When rhenium on a lattice site in diamond cubic Si [Fd-3m] (N$_{defect}$ = 1e20 cm^-3, charge state -1, free-carrier scattering omitted) is calculated with PBEsol (partly with r2SCAN force constants) + T-matrix and Boltzmann transport (remark: the same calculation in r2SCAN missed its lab check on dopants that give free carriers; from a small supercell, whose images affect the defect strongly), the mean phonon-defect scattering rate τ⁻¹ at 1 THz from the force-constant perturbation V$_{K}$ alone is 0.059 ns⁻¹, the mean phonon-defect scattering rate τ⁻¹ at 1.5 THz from the force-constant perturbation V$_{K}$ alone is 0.34 ns⁻¹, the mean phonon-defect scattering rate τ⁻¹ at 2 THz from the force-constant perturbation V$_{K}$ alone is 1.4 ns⁻¹, the mean phonon-defect scattering rate τ⁻¹ at 3 THz from the force-constant perturbation V$_{K}$ alone is 56 ns⁻¹, the mean phonon-defect scattering rate τ⁻¹ at 4 THz from the force-constant perturbation V$_{K}$ alone is 110 ns⁻¹ and the mean phonon-defect scattering rate τ⁻¹ at 6 THz from the force-constant perturbation V$_{K}$ alone is 69 ns⁻¹.
We ran PBEsol (partly with r2SCAN force constants) + T-matrix and Boltzmann transport on aluminum incorporated on the gallium sublattice in corundum-type Ga$_{2}$O$_{3}$ (neutral charge state, defect density 1×10²⁰ cm⁻³) (remark: the same calculation in r2SCAN missed its lab check) and found that its mean phonon-defect scattering rate τ⁻¹ at 1.5 THz from the force-constant perturbation V$_{K}$ alone is 0.031 ns⁻¹, its mean phonon-defect scattering rate τ⁻¹ at 2 THz from the force-constant perturbation V$_{K}$ alone is 0.14 ns⁻¹, its mean phonon-defect scattering rate τ⁻¹ at 3 THz from the force-constant perturbation V$_{K}$ alone is 1.4 ns⁻¹, its mean phonon-defect scattering rate τ⁻¹ at 4 THz from the force-constant perturbation V$_{K}$ alone is 6.9 ns⁻¹, its mean phonon-defect scattering rate τ⁻¹ at 6 THz from the force-constant perturbation V$_{K}$ alone is 5.5 ns⁻¹ and its mean phonon-defect scattering rate τ⁻¹ at 8 THz from the force-constant perturbation V$_{K}$ alone is 8.7 ns⁻¹.
We ran HSE06 (partly with r2SCAN force constants) + T-matrix and Boltzmann transport on bismuth incorporated on the zinc sublattice in wurtzite ZnO (N$_{defect}$ = 1e20 cm^-3, charge state +1, free-carrier scattering omitted) (remark: the same calculation in r2SCAN missed its lab check on dopants that give free carriers; the defect's scattering is probably a little low; the longest shear waves are probably too slow) and found that its mean phonon-defect scattering rate τ⁻¹ at 0.5 THz from the force-constant perturbation V$_{K}$ alone is 0.42 ns⁻¹ and its mean phonon-defect scattering rate τ⁻¹ at 1 THz from the force-constant perturbation V$_{K}$ alone is 6.4 ns⁻¹.
When tantalum incorporated on the silicon sublattice in zincblende Ge$_{0.5}$Si$_{0.5}$ [F-43m] (ordered structure, charge state +1, off-center Ta resembling an interstitial–vacancy pair, free-carrier scattering neglected, defect concentration 1 × 10²⁰ cm⁻³) is calculated with PBEsol (partly with r2SCAN force constants) + T-matrix and Boltzmann transport (remark: the same calculation in r2SCAN missed its lab check on dopants that give free carriers; from a small supercell, whose images affect the defect strongly; the real, disordered material conducts heat much less well; the force constants are rough), the mean phonon-defect scattering rate τ⁻¹ at 0.5 THz from the force-constant perturbation V$_{K}$ alone is 0.061 ns⁻¹, the mean phonon-defect scattering rate τ⁻¹ at 1 THz from the force-constant perturbation V$_{K}$ alone is 1.4 ns⁻¹, the mean phonon-defect scattering rate τ⁻¹ at 1.5 THz from the force-constant perturbation V$_{K}$ alone is 83 ns⁻¹, the mean phonon-defect scattering rate τ⁻¹ at 2 THz from the force-constant perturbation V$_{K}$ alone is 60 ns⁻¹, the mean phonon-defect scattering rate τ⁻¹ at 3 THz from the force-constant perturbation V$_{K}$ alone is 140 ns⁻¹ and the mean phonon-defect scattering rate τ⁻¹ at 4 THz from the force-constant perturbation V$_{K}$ alone is 170 ns⁻¹.